Simulation summary

[optB86b-vdW] HfSSe (S-Hf-Se from the bottom) on HfSe₂ bilayer sliding from AbC AbC to AbC BcA stacking, stacking listed bottom to top, anions in uppercase, layers strained to a common in-plane lattice constant (remark: not checked against measurements): lattice constant = 3.698 Å, change in the electrostatic potential step (vacuum above minus below) = -56.4 mV, switchable 2D polarization (half the magnitude of the change in the vertical dipole per area) = 0.250 pC/m
[r2SCAN+rVV10] bilayer of GaSe-type GaInS2 (S-In-Ga-S from the bottom) on GaSe sliding from AbbA BaaB to AbbA CbbC stacking, stacking listed bottom to top, anions in uppercase, layers strained to a common in-plane lattice constant (remark: not checked against measurements): lattice constant = 3.731 Å, biaxial strain of the GaSe layer = -0.54 %, biaxial strain of the GaSe-type GaInS2 (S-In-Ga-S from the bottom) layer = 0.57 %, magnitude of the electrostatic potential step across a lone GaSe-type GaInS2 layer on this lattice = 0.378 V, change in the electrostatic potential step (vacuum above minus below) = 13.2 mV, switchable 2D polarization (half the magnitude of the change in the vertical dipole per area) = 0.058 pC/m
[r2SCAN+rVV10] an antiparallel bilayer of CdCl2 on GaSe sliding from AbbA BaC to AbbA CbA stacking, sites lettered from the bottom, anions in capitals, strained to a common lattice (remark: not checked against measurements): lattice constant = 3.769 Å, biaxial strain of the GaSe layer = 0.48 %, biaxial strain of the CdCl2 layer = -1.14 %, change in the electrostatic potential step (vacuum above minus below) = 23.1 mV, switchable 2D polarization (half the magnitude of the change in the vertical dipole per area) = 0.102 pC/m, interlayer binding energy (in AbbA BaC stacking) = 13.11 meV/Å²
[optB86b-vdW] two MoSSe layers sliding from AbA BcB to AbA CaC stacking, the top one S-Mo-Se and the bottom one Se-Mo-S from below, compressive normal stress of 1 GPa across the layers, letters run bottom to top, capital letters denote anions (remark: not checked against measurements): lattice constant (fixed at the lone layer's) = 3.225 Å, change in the electrostatic potential step (vacuum above minus below) = 176.6 mV, switchable 2D polarization (half the magnitude of the change in the vertical dipole per area) = 0.782 pC/m, 2D elastic constant C11 of one layer = 127.1 N/m, 2D elastic constant C12 of one layer = 28.4 N/m
[LDA] SnSSe/SnS₂ heterobilayer (SnSSe on top, ordered Se-Sn-S from the bottom) under interlayer sliding from AbC AcB to AbC BaC stacking, stacking listed bottom to top, anions in uppercase, layers strained to a common in-plane lattice constant (remark: not checked against measurements): lattice constant = 3.656 Å, change in the electrostatic potential step (vacuum above minus below) = -56.8 mV, switchable 2D polarization (half the magnitude of the change in the vertical dipole per area) = 0.252 pC/m, sliding barrier (out of AbC AcB stacking) = 25.67 meV per unit cell, sliding barrier per area (out of AbC AcB stacking) = 2.217 meV/Å², sliding barrier (out of AbC BaC stacking) = 21.16 meV per unit cell
[r2SCAN+rVV10] bilayer of GaSe-type GaInSe2 (Se-Ga-In-Se from the bottom) on GaSe-type GaInSe2 (Se-In-Ga-Se from the bottom) sliding from AbbA BaaB to AbbA CbbC stacking, anion positions in capital letters, lowest atomic plane first (remark: not checked against measurements): lattice constant (fixed at the lone layer's) = 3.873 Å, magnitude of the electrostatic potential step across a lone GaSe-type GaInSe2 layer on this lattice = 0.255 V, interlayer binding energy (in AbbA CbbC stacking) = 14.72 meV/Å²
[rev-vdW-DF2] 6-layer stack of BN in Ab Bc Ca Ab Bc Ab stacking, anion positions in capital letters, lowest atomic plane first (remark: not checked against measurements): lattice constant (fixed at the lone layer's) = 2.509 Å, electrostatic potential step (vacuum above minus below) = 424.9 mV, out-of-plane 2D polarization (positive upward) = 3.762 pC/m
[LDA] 5-layer stack of InSe in AbbA BccB CaaC BccB CaaC stacking, anion positions in capital letters, lowest atomic plane first (remark: not checked against measurements): lattice constant (fixed at the lone layer's) = 3.951 Å, electrostatic potential step (vacuum above minus below) = -22.1 mV, out-of-plane 2D polarization (positive upward) = -0.196 pC/m
[optB86b-vdW] two WSSe layers sliding from AbA BcB to AbA CaC stacking, the top one S-W-Se and the bottom one Se-W-S from below, compressive normal stress of 2 GPa across the layers, letters run bottom to top, capital letters denote anions (remark: not checked against measurements): lattice constant (fixed at the lone layer's) = 3.232 Å, change in the electrostatic potential step (vacuum above minus below) = 200.6 mV, switchable 2D polarization (half the magnitude of the change in the vertical dipole per area) = 0.888 pC/m, 2D elastic constant C11 of one layer = 138.3 N/m, 2D elastic constant C12 of one layer = 26.7 N/m
[optB86b-vdW] a bilayer of boron phosphide on WSSe (Se-W-S from the bottom) sliding from AbA Bc to AbA Ca stacking, sites lettered from the bottom, anions in capitals, strained to a common lattice (remark: not checked against measurements): lattice constant = 3.221 Å